Simulation summary

Compound & System & Method & Remark & Result \\
\hline
Ge(100)-2×1:H, with a single H on every dimer atom & reaction SiH3Me → SiH2Me* + H* (SiH3Me = methylsilane), 1.28 nm² supercell & HSE06-D3(BJ)//r²SCAN+rVV10 & not checked against measurements & ΔE_r for forming the adsorbed products from the non-interacting reactants -0.33 eV \\
amorphous Al2O3 with 7.2 OH per nm² & reaction [C5H7O2]* + Ru(tmm)(CO)3 → [C5H7O2]Ru(tmm)(CO)2* + CO (Ru(tmm)(CO)3 = tricarbonyl(trimethylenemethane)ruthenium) at a full inhibitor layer of acetylacetone (enol) (bound by Hacac + OH* → C5H7O2* + H2O; 3.6 per nm²), 1.11 nm² cell & rev-vdW-DF2//r²SCAN+rVV10 & not checked against measurements; one patch of a glass that a learned potential made; the slab has a lower form & ΔE_r for forming the adsorbed products from the non-interacting reactants 1.11 eV; overall reaction energy, separated reactants to separated products 1.13 eV \\
elementary step Mo(NH₂)Br₂* → MoBr₂* + NH₂* on the Mo/N termination of β-Mo₂N(001) & - & rev-vdW-DF2 & this method puts whole depositions too far uphill & ΔE_r (each adsorbed species calculated separately) 0.03 eV \\
clean Si(001)-(2×1) apart from the reaction site & reaction AsHC(CH3)3* → AsH* + H* + CH2C(CH3)2(g) (β-hydride elimination; the group's β H atom goes to a surface Si atom that is two bonds from its site) at the two atoms of one dimer (Si-AsHC(CH3)3 and Si-H), 2.36 nm² surface cell & HSE06-D3(BJ)//r²SCAN+rVV10 & not checked against measurements; a bare dimer is flat rather than buckled in some state & ΔE to the non-interacting products (reaction energy) 1.35 eV; surface reaction energy excluding product desorption 1.01 eV; desorption energy of the gaseous product 0.34 eV \\
W(110) surface, no adsorbates or surface termination groups & reaction TaCl5 → TaCl4* + Cl* (dissociative adsorption), 1.13 nm² surface cell & r²SCAN+rVV10 & not checked against measurements & energy of reaction, from isolated reactants to product -5.02 eV; reaction energy relative to the separated reactants, product at the best site found -5.52 eV \\
organosilicate glass (SiCOH) with CH3/Si = 1/3 (Si₃₀C₁₀O₅₅H₃₀ model) & reaction Si-O + HCl → Si-Cl + H-O of one molecule with one Si-O bond, for a single site chosen for its low-energy product, bond length 1.63 Å, the Si under attack bound to 3 O and 1 C and the departing O to 2 Si at 151° to that bond & r²SCAN on r²SCAN+rVV10 geometries & the same calculation in r2SCAN+rVV10 missed its lab check on reaction energies; the glass is a bond-switching model & reaction energy relative to the gas-phase molecule and the pristine glass (negative = exothermic) -0.22 eV \\
bare (0001) face of ruthenium & reaction [C5H6O2]H* + RuCp2 → [C5H6O2]Ru(C5H5)* + CpH (RuCp2 = bis(cyclopentadienyl)ruthenium) at a full inhibitor layer of acetylacetone (enol) (bound by Hacac → C5H7O2* + ½ H2; 2.5 per nm²), less one molecule per cell,, 1.57 nm² supercell & optB88-vdW//r²SCAN+rVV10 & not checked against measurements & overall reaction energy, separated reactants to separated products -0.24 eV \\
the reaction cyclo[CH(SiH)CHCHCHCH]* → cyclo[CH(Si)CHCHCHCH]* + H* on Co/Si-terminated CoSi(100) & - & RPBE//rev-vdW-DF2 & not checked against measurements & ΔE_r (each adsorbed species calculated separately) 0.26 eV \\
dissociation of adsorbed CH₃NCH into adsorbed CH₃NC and H on Si/Ti-terminated C54 TiSi₂(131) (a < b < c setting) & - & optB88-vdW//rev-vdW-DF2 & not checked against measurements & ΔE_r (each adsorbed species calculated separately) 0.44 eV \\
splitting of surface-bound Al(N(CH₃)₂)3I into the adsorbates Al(N(CH₃)₂)3 and I on θ-CuAl₂(001) terminated by aluminum & - & RPBE//rev-vdW-DF2 & this method puts whole depositions too far uphill & ΔE_r (each adsorbed species calculated separately) -0.22 eV \\
reaction Mo(C6H6)* + O* → Mo(cyclo[CCHCHCHCHCH])* + OH* on Mo(321) & - & rev-vdW-DF2 & this method puts whole depositions too far uphill & ΔE_r (each adsorbed species calculated separately) 0.41 eV \\
surface decomposition of SiHCl* to SiCl* + H* on the Si termination of tetragonal-phase MoSi₂(112) & - & RPBE//rev-vdW-DF2 & not checked against measurements; the surface itself rearranges & ΔE_r (each adsorbed species calculated separately) -0.19 eV \\
CH₃CHC(O)CHCHCHC(a) → CH₃CHC(O)CCHCHC(a) + H(a) on the Ir(111) facet & - & optB88-vdW//rev-vdW-DF2 & not checked against measurements & ΔE_r (each adsorbed species calculated separately) 0.19 eV \\
wurtzite CoO(0001) with 5.7 bridging OH per nm² (a model of cobalt's native oxide) & reaction O-H* + MoO2Cl2 → O-MoO2Cl* + HCl, 1.40 nm² cell & r²SCAN+rVV10 & not checked against measurements; other bonds change too & overall reaction energy, separated reactants to separated products -1.49 eV \\
amorphous SiO₂ film surface with an areal OH density of 4.1/nm² & reaction O-[C3H9Si]* + MoOF4 → O-MoOF3* + [C3H9Si]F at a full inhibitor layer of (dimethylamino)trimethylsilane (bound by SiMe3(NMe2) + H* → SiC3H9* + C2H7N; 2.8 per nm²), 1.45 nm² supercell & optB88-vdW//r²SCAN+rVV10 & not checked against measurements; one patch of a glass that a learned potential made; the separated products may be too high; the slab has a lower form & overall reaction energy, separated reactants to separated products 0.18 eV \\
bare TiN(100) slab & reaction [C4H9O3P]H* + MoF6 → [C4H9O3P]MoF5* + HF at a full inhibitor layer of butylphosphonic acid (bound by BuPO3H2 → PC4H10O3* + ½ H2; 5.6 per nm²), less one molecule per cell,, 1.78 nm² supercell & rev-vdW-DF2//r²SCAN+rVV10 & not checked against measurements; other bonds change too & overall reaction energy, separated reactants to separated products -1.25 eV \\